Formula, Symmetry, Case, Method, Remark, Result, experiment
SnTiPb2O6, P4/mmm, -, PBEsol, -, hole mass (harmonic mean over directions) 0.466 m_e, -
TiO2(B), C2/m, "+3.6% uniaxial strain along [010], other dimensions held", PBEsol, -, hole mass (harmonic mean over directions) 3.344 m_e, "unstrained TiO2 (anatase, I41/amd): hole mass 0.8 m_e (298 K)"
Al4AsSb3, Cm, "biaxial ε∥ = -1.5%, (010) plane", GLLB-SC, -, hole mass (harmonic mean over directions) 0.244 m_e, -
PtSnS4, P2/m, -, PBE+D3(BJ), -, hole mass (harmonic mean over directions) 0.498 m_e, -
InAlSb2, P3m1, -, PBEsol, doubtful: the gap is so narrow that the bands may be inverted, hole mass (harmonic mean over directions) 0.068 m_e, -
Sn4SSe3, Pm, -, vdW-DF2, doubtful, hole mass (harmonic mean over directions) 0.536 m_e, -
Mg2SnGeO6, R3, +0.5% biaxial strain in the (0001) plane, PBE, -, "hole mass (harmonic mean over directions) 2.012 m_e; energy relative to the unstrained cell 0.525 meV/atom; mean in-plane stress, positive in tension 1.853 GPa", -
Sn2OF2, C2/m, "biaxial ε∥ = -0.5%, (001) plane", r²SCAN+rVV10, "doubtful: the k-points may have missed a band edge, or a crossing of bands", hole mass (harmonic mean over directions) 0.817 m_e, -
GeSnS2Se2, -, "free-standing 2D crystal, uniaxially strained by +2.4% along a shortest lattice vector", LDA, -, hole mass (harmonic mean over directions) 0.424 m_e, -
AlGa2In2P5, Cm, -, PBEsol, -, hole mass (harmonic mean over directions) 0.217 m_e, -
SnRbCsBr2Cl4, I-4m2, +4.5% shear deformation between [100] and [001], PBE, doubtful: the differences between the cells may be largely numerical noise or rounding, hole mass (harmonic mean over directions) 1.583 m_e, -
HfSi7C8, P3m1, -, PBE, doubtful, hole mass (harmonic mean over directions) 0.847 m_e, -
Nb4Pb3Ca3S16, C2/m, -, PBE, -, hole mass (harmonic mean over directions) 1.127 m_e, -
B6P5N, Cm, +3% shear deformation between [100] and [010], LDA, -, hole mass (harmonic mean over directions) 0.324 m_e, -
SnTe, -, sheet, PBEsol, doubtful, hole mass (harmonic mean over directions) 0.045 m_e, -
SnMg4SiO8, F-43m, "-2.4% equibiaxial strain in (001), other strain components zero", PBEsol, doubtful, hole mass (harmonic mean over directions) 1.786 m_e, -